PBEsol+DMFT gives Sc₂CoAlGe (C2/m) a largest lasting magnetic moment of any d shell in the paramagnetic regime of 0.098 μ_B, a largest instantaneous d-shell moment m_inst of 1.392 μ_B and a quasiparticle mass enhancement of 1.116.
r2SCAN predicts that Fe₈Ag (I4/mmm) (FM state) has a net magnetization of 2.45 μ_B/atom.
HSE06 gives TiWNiSi₃ (Amm2) a calculated band gap E_g of 0.00 eV.
HSE06 gives SrCaTi₂N₄ (P4mm) an E_f of -1.52 eV atom⁻¹.
MS2 gives Cs₂RuI₆ (Fm3̄m) a density of electronic states g(E) within roughly 0.2 eV on either side of the Fermi level of 0.755 states/eV per atom, a spin polarization P close to the Fermi level of -98.40 % and a maximum local spin moment of 1.393 μ_B.
r2SCAN gives InAl3Sb2As2 (R3m) (-1.5% biaxial strain in the (0001) plane) a total energy per atom referenced to zero strain of 5.088 meV atom⁻¹ and an avg. in-plane stress (+ = tension) of -2.013 GPa.
HISS predicts that Ca₃BeN₂O (P4/mmm) has a K_0 of 103 GPa.
DD-r2SCANH predicts that Rb₂FeF₅ (P4/mmm) (+3% [001] uniaxial strain) has a calculated band gap E_g of 9.24 eV.
MACE-MPA-0 (machine-learned potential) predicts that Zr3PtNiAgAl3 (P-6) has a Voigt–Reuss–Hill shear modulus of 42.61 GPa, an isotropic Young's modulus in the Voigt–Reuss–Hill (VRH) scheme of 115.0 GPa, an elastic modulus C11 of 180.3 GPa, an elastic modulus C12 of 88.53 GPa, an elastic modulus C13 of 115.7 GPa and an elastic modulus C33 of 144.0 GPa.
LDA gives CdHg₂ZnTe₄ (I4̄) (remark: doubtful: it includes the strain energy of another functional's geometry) an E_f of -0.26 eV atom⁻¹.
optB88-vdW predicts that YLu2Au3 (P4/mmm) (on the lattice of YSc2Au3) has a density of electronic states g(E) within roughly 0.2 eV on either side of the Fermi level of 0.504 states/eV per atom.
PBEsol+SOC gives MnNi₇ (Fm3̄m) (at 16 GPa) a net magnetization of 0.92 μ_B/atom.
PBEsol gives Cs₆TaNbSe₈ (P4̄3m) a lowest optical phonon frequency at Γ (imaginary shown as negative) of -25.46 cm-1, a strong-absorption onset (α = 10 μm⁻¹) of 2.454 eV, a power reflection coefficient at 589 nm of 22.05 %, a 589 nm refractive index of 2.764, an imaginary refractive index (589 nm) of 0.127 and a 193 nm refractive index of 1.844.
CAM-B3LYP gives RuO4 (C2/c) a calculated band gap E_g of 6.90 eV.
HSE06 predicts that SnCd₂STe₂ (Imm2) (with the lattice vectors of SnGe₂STe₂) has a calculated band gap E_g of 0.00 eV.
MACE-MPA-0 (machine-learned potential) predicts that Ru₂Rh₄CoCu (C222) has a K_0 of 254 GPa.
r2SCAN predicts that D024 TiPt3 (P63/mmc) (+1% biaxial strain in the (0001) plane) has a lattice strain Δd/d_0 of the (0001) planes of -0.775 %.
PET-OMAD-S (machine-learned potential) predicts that Ti12AlSi5C6 (P-62m) has an average volume per atom of 12.7 A^3/atom.
HSE06 gives BaHfSb₂O₈ (C2/m) (under biaxial strain of -1.5% in the (001) plane) a longest center-to-vertex distance in the Hf coordination polyhedron of 2.080 Å and a lattice strain Δd/d_0 of the (001) planes of 0.946 %.
r2SCAN predicts that BaRhO₆Br (P312) (remark: doubtful: two programs disagree under PBEsol) has a mean nearest-neighbour distance of 1.974 Å and a ⟨d⟩ from the Br site to its 6 NNs of 1.877 Å.
r2SCAN predicts that Al₂WO₆ (P3̄1m) has an E_f of -2.88 eV atom⁻¹.
MACE-MPA-0 (machine-learned potential) predicts that Fe₅CoNi₂ (I4/mmm) (under biaxial strain of +2% in the (001) plane) has a total energy per atom referenced to zero strain of 4.349 meV atom⁻¹ and an avg. in-plane stress (+ = tension) of 2.754 GPa.
HSE06+BSE gives reidite (ZrSiO4) (I41/a) (+1.5% biaxial strain in the (110) plane) a binding energy E_b of the lowest-energy direct exciton of 0.796 eV, a lowest dipole-allowed exciton energy of 5.257 eV and a refractive index n at 589 nm with electron-hole interaction of 2.118. Experimentally, unstrained ZrSiO4 (zircon, I41/amd) has a refractive index of 1.923 (at 589 nm, approximate).
r2SCAN predicts that CrPt₆Cu (Fm3̄m) (at 2 GPa) has a density of electronic states g(E) within roughly 0.2 eV on either side of the Fermi level of 1.134 states/eV per atom, a spin polarization P close to the Fermi level of 10.94 % and a maximum local spin moment of 2.911 μ_B.
vdW-DF2 predicts that SnGe2STe2 (Imm2) (remark: doubtful: it includes the strain energy of another functional's geometry) has an E_f of -0.17 eV atom⁻¹.
HSE06 predicts that Li7Ag2 (P-31m) has a K_0 of 23 GPa.
r2SCAN gives MnCoSn (Cmcm) a density of 8.555 g/cc, a mean nearest-neighbour distance of 2.592 Å, a cell parameter a of 4.362 Å, a cell parameter along the b axis of 7.540 Å, a c-axis lattice parameter of 5.490 Å and a ⟨d⟩ from the Co site to its 10 NNs of 2.736 Å. In experiments on MnCoSn (Ni2In type, P63/mmc), the density is 9.17 g/cm³ (295 K, X-ray density, X-ray powder diffraction).
PBEsol predicts that β-Ge3N4 (P63/m) (+3% biaxial strain in the (11-20) plane, other dimensions held) has a harmonic average of the effective mass of holes over crystal directions of 1.511 m_0, a total energy per atom referenced to zero strain of 28.62 meV atom⁻¹ and an avg. in-plane stress (+ = tension) of 11.85 GPa.
SCAN+rVV10 predicts that InAlB₂P₄ (P3m1) (under biaxial strain of -4.5% in the (0001) plane) has a calculated band gap E_g of 0.00 eV.
PET-MAD-S 1.6 (machine-learned potential) predicts that Fr₄ZnP₂ (R3̄m) has a K_0 of 17 GPa.
PBEsol gives MnInF6 (R-3m) a density of electronic states g(E) within roughly 0.2 eV on either side of the Fermi level of 0.162 states/eV per atom, a spin polarization P close to the Fermi level of -10.25 % and a maximum local spin moment of 2.314 μ_B.
HSE06 gives Sc₂AsSbO₈ (Cmmm) a calculated E_g (direct) of 2.998 eV.